Within HSE06 on r2SCAN geometries, an In atom (bonded to 6 O; 2.62 Å from the defect) at interstitial H (charge +1; as a hydroxyl; nearest metals Zn at 2.5 Å, Zn at 2.5 Å, In at 2.6 Å, In at 2.7 Å and In at 2.8 Å) in In-Ga-Zn oxide (amorphous, 1:3:2 metal atomic ratio) (remark: such values missed their lab check, which had only other elements; a learned potential made the glass; the sign means little, as η is near 1) is found to have an indium-115 quadrupolar coupling C_Q of -149 MHz.

Within RPBE ΔSCF on r2SCAN+rVV10 geometries, a surface Co atom (bonded to 9 Co, and to Cl of the adsorbate; 0.1 Å above the adsorbate-free surface's top heavy atom; one of 6 alike) beside the adsorbed product of the step SiH2Cl* → SiH2* + Cl* (earlier: SiH2Cl2 dissociates at its bond to Cl) on bare Co(0001) slab (adsorption density 1.19 nm⁻²) (remark: its lab check passed, but had no case like this; the product may have lower forms; about the mean of a spin-split line) is found to have a Co 2p3/2 core-level shift with respect to the substrate line of -0.17 eV.

the product complex of the gas-phase protolysis Ir(hfac)(CO)2 + CH3OH → Ir(CH3O)(CO)2 + Hhfac (singlet; Hhfac: hexafluoroacetylacetone (enol), hfac: hexafluoroacetylacetonate) was studied in ωB97M-V//ωB97X-D3(BJ) (remark: not checked against measurements), where its H − H(separated reactants) at 298 K equals 75.1 kJ/mol.

Within r2SCAN+rVV10, a shorted capacitor of polar (Pca21) Hf0.5Zr0.5O2 (001) between Ti-ended TiN(111) electrodes (8 cation planes thick, ordered alloy, rock-salt TiN strained to fit the film, abrupt single-domain model, polarization counted from cubic fluorite, with V in place of all the outermost cations and 1/2 O added for each outermost cation at its top interface, polarized toward the top interface) (remark: the same calculation in HSE06 missed its lab check; sensitive to spin) is found to have a conduction-band offset from the electrode Fermi level (P away from the interface) of 1.05 eV, a Φn (P pointing toward the interface) of 1.91 eV, a hole barrier Φh at the interface with negative bound polarization charge of 3.58 eV and a hole barrier height for polarization directed toward the interface of 2.72 eV.

Within optB88-vdW on rev-vdW-DF2 geometries, an ordered monolayer of the alcohol C10H5F17O (R-OH → RO* + ½ H2, R = 1H,1H,2H,2H-perfluorodecyl) on adsorbate-free Cu(100) surface (3.16 molecules/nm², 1 per cell) (remark: not checked against measurements; noisy by about 0.05 eV) is found to have a work function of the bare surface of 4.87 eV.

Within HSE06 ΔSCF on r2SCAN+rVV10 geometries, a C atom (in C2H3O2; bonded to 3 H and C) of the adsorbed product of the step OH* + AcOH → OAc* + H2O on hydroxylated β-Ga2O3(010), with 5.8 terminal OH and 5.8 bridging OH per nm² (coverage 0.73 per nm²) (remark: its lab check passed, but had no case like this; the product may have lower forms) is found to have a binding energy Eb of the carbon 1s level with respect to the vacuum level of the surface without adsorbates (calibrated to one measured line) of 290.77 eV.

Within optB86b-vdW, a bilayer of MoSiGeN4 (N-Si-N-Mo-N-Ge-N from the bottom) midway between AbBcBbA BcCaCcB and AbBcBbA CaAbAaC stacking (stacking written from the bottom layer up, anion sites capitalized) (remark: not checked against measurements) is found to have an E − E(AbBcBbA BcCaCcB) of 10.32 meV per unit cell, a perpendicular distance between facing atomic planes of neighbouring layers of 3.016 Å and an electrostatic potential of the top vacuum region relative to the bottom one of -1059.9 mV.

Within DD-PBE0 on HSE06 geometries, Al_Si–C_Si in 4H-silicon carbide (P6₃mc) (4H polytype, charge 0, spin 1/2, on the quasi-cubic site of Si and the quasi-cubic site of Si, about C1 symmetry, nucleus: Al with 4 C at 1.95 to 2.16 Å, part of the defect, 2.16 Å from the atom with the most spin) (remark: the isotropic part lacks core polarization) is found to have a ²⁷Al Fermi contact coupling A_iso of -36.5 MHz and a ²⁷Al anisotropic hyperfine constant b (A∥ = a + 2b) of 10.4 MHz.

Al on Hf's site next to Ta on Hf's site in HfZrO4 (Pc) (an ordered alloy, in its lowest form at each charge) was studied in DD-r2SCAN (remark: not checked against measurements), where its acceptor ionization energy (0/-1) equals 5.33 eV, its pressure dependence of the (0/-1) level above EV, d(ET − EV)/dP equals 18 meV/GPa and its d(EC − ET)/dp, 0/-1 level equals -5 meV/GPa.

One H2 molecule in GeO₂ with an amorphous structure (lowest-energy site in one cell, centered 3.03 Å from the nearest atom of the pristine glass, shortest contact H–O 2.83 Å) was studied in rev-vdW-DF2 on r2SCAN+rVV10 geometries (remark: not checked against measurements; a learned potential made the glass), where its incorporation energy relative to the isolated gas species (negative if bound) equals -0.12 eV.

the gas-phase oxidative addition Ru(cymene) + CH4 → RuH(cymene)(CH3) (cymene: p-cymene) was studied in PBE0-D3(BJ)//ωB97X-D3(BJ) (ωB97X-V for some structures) (remark: the same calculation in ωB97M-V missed its lab check on transition metals' reaction enthalpies), where its ΔH of reaction at 298 K equals -84.3 kJ/mol.

The band of the skeletal bend at C bonded to three C and Ru (the 3rd highest in wavenumber of 3 such; 2 modes per cell) at the reacting site after the step Ru(dmbd)(CO)3 → Ru(dmbd)(CO)2* + CO* (dmbd = 2,3-dimethylbutadiene) on bare molybdenum (110) substrate (cell area 1.1 nm²) was studied in r2SCAN+rVV10 (remark: such values missed their lab check in r2SCAN+rVV10; the product may have lower forms), where its lowest harmonic frequency in the band equals 434 1/cm and its harmonic wave number of the uppermost mode in the band equals 441 1/cm.

Hf_Si–Sn_Si in quartz (silicon dioxide) (P3₂21) (charge +1, spin 1/2, about C1 symmetry, nucleus: Si with 4 O at 1.60 to 1.62 Å, 4.67 Å from the atom with the most spin) was studied in hybrid DFT (HSE06), where its spin density integrated over the atom's Voronoi cell equals 0.000 electrons.

Within r2SCAN+rVV10, a Mn adatom on Au(100) (remark: this method missed its lab check on barriers) is found to have a lowest hopping diffusion barrier of 0.747 eV and an energy barrier for the exchange mechanism with a surface atom of 0.228 eV.

Within HISS, a vacancy of O next to a vacancy of O in monoclinic HfO2 (P21/c) (on the O site with 4 Hf neighbours at a mean 2.20 Å and the O site with 3 Hf neighbours at a mean 2.08 Å, net spin 0 μB at charge +2 and 1 μB at charge +1, in a metastable form at charge +2) (remark: the pair isn't bound at some charges; this method missed its lab check) is found to have a (+2/+1) charge transition level above the VBM of 4.23 eV and a (+2/+1) charge transition level below the CBM of 2.34 eV.

Within DFT (r2SCAN), ferroelectric orthorhombic (Pca2_1) Hf₀.₅Zr₀.₅O₂ with 3.12% uncompensated oxygen vacancies (per O site) (biaxially strained (+2%) (111) film, single Hf₁₆Zr₁₆O₆₂ SQS, coherent polarization reversal through the tetragonal structure) (remark: the same calculation in r2SCAN+rVV10 missed its lab check; the tetragonal structure is distorted; real films switch at far lower fields) is found to have a forward-switching intrinsic Ec, from the steepest gradient of the energy–polarization path of 11.8 MV/cm and an ideal coercive field from the steepest point of the switching energy profile, backward of 13.6 MV/cm.